Simulation summary

[ωB97M-V with measured sublimation enthalpies and rev-vdW-DF2's formation energy of the solid] reaction Nb(N(CH3)2)5(g) + 2/3 Si3H8(g) → NbSi2(s) + 5 CH3NCH2(g) + 31/6 H2(g) (remark: this method missed its lab check): enthalpy change of the reaction at 298 K = 2.89 eV
[harmonic transition-state theory on r2SCAN+rVV10//rev-vdW-DF2] CH3C(C)CH3(ads) → CH3C(C)CH2(ads) + H(ads) on the Ru(10-15) surface (remark: the same calculation in rev-vdW-DF2 missed its lab check on barriers): log10(kf/s⁻¹) at 200 °C = 13.0, log10(kf/s⁻¹) at 300 °C = 13.0, log10(kf/s⁻¹) at 400 °C = 12.9, log10 of the reverse rate constant in s⁻¹ at 300 °C, per site at unit coverages = 6.0
[r2SCAN-D4//ωB97X-D3(BJ)] gas-phase DEA reaction SiHCl2I + e⁻ → SiCl2I⁻ + H (remark: not checked against measurements): thermochemical threshold Eth(0 K) = 0.69 eV
[HISS] self-trapped holes (a peroxide at charge +2) in amorphous In-Ga oxide (In:Ga = 1:1), on atoms within a few Å of an O site at the top of the valence band, originally bonded to Ga at 1.85 Å, In at 2.02 Å, In at 2.22 Å (remark: a learned potential made the glass; not checked against measurements, and a related check on crystals missed; a single hole may be bound too weakly; one site in one model): trap depth Ec − Et (2+/+) = 0.90 eV, trap depth Ec − Et (+/0) = 2.50 eV, trap level Et − Ev (2+/+) = 2.64 eV, trap level Et − Ev (+/0) = 1.04 eV
[r2SCAN+rVV10] one ruthenium atom on free-standing monolayer 1H-MoSe2 with one molybdenum vacancy (remark: not checked against measurements; the atom falls into the opening, which then holds it; a hop in from further out wasn't calculated; leaving the opening costs more): permeation barrier across the sheet, referenced to the landing site = 0.00 eV
[ωB97M-V/SMD//B3LYP-D4 with no outer waters and a literature proton hydration energy] ionization of aqueous C3H6O3 to C3H5O3⁻ and H⁺, ligand, in any protonation state: L-lactate (remark: this method missed its lab check; the method's mean absolute error on like measurements is 3.0 log units): acid ionization constant (pK_a) at 25 °C = 3.8, standard reaction Gibbs energy at 25 °C = 21.7 kJ mol⁻¹
[ωB97X-D3(BJ)] gaseous InMe(NH2)⁻, singlet, anion of: amido(methyl)indium (remark: a structure keeps a stray imaginary mode): interatomic distance d(In-C) = 2.286 Å, interatomic distance d(In-N) = 2.137 Å, C–In–N interatomic angle = 92 degrees
[r2SCAN+rVV10//rev-vdW-DF2] Ni(PF3)3 adsorbate on the Ni/Si-terminated NiSi(111) slab with a pre-existing Si adlayer of 13.0 atoms nm⁻², 1.54 nm² cell (remark: the same calculation in rev-vdW-DF2 missed its lab check on clean surfaces; the search may have missed a lower arrangement of the layer): E_f (vs. Ni(s), HF(g), PH3(g), H2(g)) = -7.47 eV, ΔE_ads relative to the clean surface (positive = weaker adsorption) = 0.23 eV
[PBEsol] Mg,O-codoped wurtzite GaN with 4.17% of the cation sites occupied by Mg and 4.17% of the anion sites by O, stress-free, one quasi-random Ga46Mg2N46O2 cell (remark: not checked against measurements): ε⊥(0) relative to c at fixed strain = 10.06, κ33 (static, fixed strain) = 11.26
[r2SCAN] interstitial H in amorphous In-Ga oxide (In:Ga = 1:5), charge 0, with H bonded to Ga at 2.07 Å, Ga at 2.07 Å, and 2.23 Å from the nearest O (remark: a learned potential made the glass): H Bader charge = -0.06 e
[HSE06-D3//r2SCAN+rVV10] aniline adsorbed on amorphous SiO2 with 2.1 OSiMe3 and 2.1 OH per nm², coverage 0.69 per nm², intact (remark: not checked against measurements; distant slab atoms move, so it may depend on the cell's size; one small patch, and a learned potential made the glass; the surface is metastable, as it has a lower form): ΔE_ads (negative means binding) = -0.82 eV
[PBE0-D3(BJ)//ωB97X-D3(BJ)] gas-phase ion-pair formation e⁻ + AlMe(OtBu) → AlMe⁺ + OtBu⁻ + e⁻ (remark: not checked against measurements): thermochemical threshold Eth(0 K) = 9.40 eV
[PBEsol] Mo substituting for Si at the coincidence interface of tetragonal MoSi2(110) with N-terminated wurtzite AlN(000-1), one antisite atom per 0.71 nm², matched at 4:9 surface cells, rotated by 0.1°, AlN strained by -2.8% and -3.1% (remark: the same calculation in r2SCAN missed its lab check; an idealized interface, with no sites tried inside the AlN; the conductor would break within itself first; the fracture surfaces are metastable): per-antisite change in the ideal work of separation (Rice–Wang), MoSi2 fracture surface, negative if embrittling = -0.84 eV
[HSE06] rhombohedral GeTe, Ti_Ge center, with the pure elements as reservoirs (remark: a hybrid suits this metal reservoir poorly; not checked against measurements): E_form (EF at midgap) = -1.33 eV, most stable charge state with the Fermi level at midgap = 0.00 e, formation energy in the +1 charge state with the Fermi level at the valence band maximum = -1.53 eV, formation energy in the 0 charge state with the Fermi level at the valence band maximum = -1.33 eV
[r2SCAN-D4/SMD//B3LYP-D4] the aqueous oxidation of the Ge-H bond of Ge(SiH3)2F-H (a cluster model of SiGe) by HO2⁻, 3 further explicit waters, etchant at 1 mol/L, multistep oxidation (remark: this method missed its lab check): ΔG of the reactant complex vs. separated reactants (25 °C) = 11.7 kJ mol⁻¹, ΔGIM relative to the sum of the isolated reactants (adduct intermediate, T = 25 °C) = -17.9 kJ mol⁻¹, Gibbs energy of the second transition state relative to the separated reactants (Ge-O forms, H-O forms, Ge-H breaks, O-O breaks and H transfer, 25 °C) = 53.7 kJ/mol, relative free energy of the product complex (PC) at 25 °C, with the sum of the isolated reactants set to zero = -382.3 kJ mol⁻¹
[PW6B95-D3(BJ)//ωB97X-D3(BJ)] gas-phase reaction Hf(CH3)2Cp2 + SiH(OSiH3)3 → HfH(CH3)Cp2 + Si(CH3)(OSiH3)3, second reactant: a molecular model of a hydride; surface modeled: silica (remark: not checked against measurements): heat of reaction ΔH at 298 K = -28.5 kJ mol⁻¹
[r2SCAN on r2SCAN+rVV10 geometries] amorphous InGaZnO4 surface at a coverage of 6.9 OH per nm², C atom (in C8H25N4Zr; bonded to 3 H and N; one of 8 alike) of reacted Zr(NMe2)4 (turned into C8H25N4Zr (with H from the slab, on Ga and O)), coverage 0.86 per nm² (remark: one small patch, and a learned potential made the glass; the surface is metastable, as it has a lower form; other products may be lower): ground-state partial charge on C from Bader analysis = 0.28 e, Bader charge on C in the core-hole state, including the charge of the hole = -0.81 e, adsorbate Bader electron gain in the core-hole state (overstates charge transfer) = 0.14, spread of initial-state C 1s binding-energy shifts over like sites (maximum minus minimum) = 0.69 eV
[detailed balance with unit sticking on rev-vdW-DF2] Al(CH3)I2/Al3Sc(111) with mixed Al/Sc termination (remark: this method missed its lab check on binding energies): lg(k_des/s⁻¹) at T = 200 °C = -5.6, lg(k_des/s⁻¹) at T = 300 °C = -1.7, lg(k_des/s⁻¹) at T = 400 °C = 1.1
[ωB97X-D3(BJ)] gaseous TiCl3(NSi2H6)⁺, doublet, cation of: trichloro(disilylamido)titanium (remark: the ion is at best metastable): r(Ti-Cl) (center to ligand) = 2.132 Å, interatomic distance d(Ti-N) = 1.999 Å, minimum Cl-Ti-Cl angle = 114 degrees, ∠(Cl–Ti–Cl)_max = 115 degrees, smallest angle between Ti–Cl and Ti–N bonds at the same Ti atom = 103 degrees, largest angle subtended at Ti by Cl and N = 106 degrees
[harmonic transition-state theory on r2SCAN+rVV10//rev-vdW-DF2] SiF3N(CH3)2* → N(CH3)2* + SiF3* on Si-terminated C54-TiSi2(111) (remark: the same calculation in rev-vdW-DF2 missed its lab check on barriers; the barrier may be too low, as DFT didn't follow the whole path; DFT didn't follow the whole path): log10(kf/s⁻¹) at 200 °C = 4.5, log10(kf/s⁻¹) at 300 °C = 5.7, log10(kf/s⁻¹) at 400 °C = 6.6, log10 of the reverse rate constant in s⁻¹ at 300 °C, per site at unit coverages = 4.0, log10 of the reaction probability per gas-surface collision at 300 °C = -6.9
[HSE06] self-trapped holes (a peroxide at charge +2) in amorphous In-Ga-Zn oxide (In:Ga:Zn = 2:1:1), on atoms within a few Å of an O site at the top of the valence band, originally bonded to Zn at 1.92 Å, Zn at 1.98 Å, Zn at 2.09 Å, In at 2.13 Å, Fermi level at the conduction band minimum, against the perfect film (remark: a learned potential made the glass; not checked against measurements, and a related check on crystals missed; a single hole may be bound too weakly; one site in one model): energy required to form the defect in charge state +1 = 1.85 eV
[PBE0-D3(BJ)/SMD//B3LYP-D4] the aqueous cleavage of the Ge-Si bond of Ge(GeH3)(SiH3)(OH)-SiH3 (a cluster model of SiGe) by HF, 3 further explicit waters, etchant at 1 mol/L, direct path with no adduct (remark: this method missed its lab check; ωB97M-V's barriers for Ge and SiGe are far above those from measured etch rates): free energy of activation ΔG_act (25 °C, max. rise from reactants or any prior minimum) = 152.6 kJ mol⁻¹, log10 of the per-bond transition state theory rate in s⁻¹ at 25 °C in 1 M etchant = -13.9
[r2SCAN on r2SCAN+rVV10 geometries] hydrogenated amorphous silicon (a-Si:H) containing 10% hydrogen (H12Si108 supercell), reaction Si-Si + H2 → Si-H + H-Si of one molecule with one Si-Si bond, lowest found in a search over such bonds (remark: the same calculation in r2SCAN+rVV10 missed its lab check on reaction energies; a learned potential made the glass; some cells of the glass have a lower form): ΔE_rxn (vs. free molecule + empty glass, negative = favourable) = -1.23 eV
[HSE06 (relaxed in HSE06)] an O vacancy holding two H in amorphous In-Ga oxide (In:Ga = 1:2), mean over sites (remark: a learned potential made the glass; not checked against measurements; the RPA puts such levels lower in energy): trap depth Ec − Et (2+/0) = -0.35 eV, energy of the conduction band minimum relative to the (+2/0) transition level, after any downhill hop at each charge = -0.30 eV